Calculated properties

A recoiling Ga atom in GaSb (F-43m) (bonded to 4 Sb, 144-atom cell at 0 K, kicked along [0.34 0.92 -1], 49° from pointing at a bonded neighbour, on a line that passes 1.1 Å from the Ga atom 4.2 Å ahead) was studied in r²SCAN molecular dynamics, where its highest kinetic energy reached by any atom except the primary knock-on atom after a recoil of 5.76 eV equals 1.3 eV, its highest kinetic energy reached by any atom except the primary knock-on atom after a recoil of 6.31 eV equals 1.1 eV and its highest kinetic energy reached by any atom except the primary knock-on atom after a recoil of 6.91 eV equals 0.6 eV.

Within optB88-vdW//rev-vdW-DF2, the reaction Si3H8* → SiH3SiH2SiH2* + H* on Ni/Si-terminated NiSi(111) precovered with 0.6 iPr-dad per nm² (1.54 nm² cell, iPr-dad: 1,4-diisopropyl-1,4-diazabutadiene) (remark: the same calculation in rev-vdW-DF2 missed its lab check on clean surfaces' barriers; an adsorbed state may be short-lived; getting through the layer probably has a higher barrier; no saddle, as the path falls straight to the products) is found to have a maximum energy along the proposed reaction path, relative to the adsorbed reactant of 0.15 eV.

An ordered alloy formed by replacing 1 out of every 16 Cu atoms with Zn in copper (Cu) (Fm-3m, #225) (charge-neutral Cu15Zn supercell (Im-3m) under uniaxial tensile stress along [110]) was studied in RPBE, where its true stress at 1% tensile strain equals 1.13 GPa, its true stress at 2.5% tensile strain equals 2.51 GPa, its true stress at 5% tensile strain equals 3.88 GPa, its true stress at 6.2% tensile strain equals 4.18 GPa, its true stress at 7.5% tensile strain equals 4.25 GPa and its true stress at 8.8% tensile strain equals 4.16 GPa.

A C atom (bonded to H, N and C, and to W of the surface; one of 2 alike) of intact adsorbed imidazole on pristine W(110) (adsorbed at an areal density of 0.88/nm²) was studied in RPBE ΔSCF on r²SCAN+rVV10 geometries (remark: not checked against measurements), where its core-level C 1s binding-energy shift (relative to C bonded to H, C and N in gaseous imidazole, a mean over 2 such atoms, after adding the adsorbate-free surface's work function) equals -1.60 eV.